First-principles data

We ran r2SCAN meta-GGA on hexagonal In2PCl (space group P-6m2, no. 187) and found that its orientationally averaged effective hole mass (harmonic average) is 1.307 mₑ.

When trigonal Mn2YSb2 (space group P-3m1, no. 164) is calculated with PET-OMat-S (machine-learned potential), the E_form is -0.26 eV per atom.

We ran DFT-LDA on novgorodovaite (CaCH2O3Cl) (biaxial ε_∥ = -2%, (001) plane) and found that its calculated VBM–CBM gap is 3.30 eV.

When tetragonal CrTi2B2 (space group P4/mbm, no. 127) is calculated with PET-OMat-S (machine-learned potential) (remark: without LO-TO splitting), the highest phonon wavenumber at q = 0 (without LO–TO splitting) is 717 cm-1.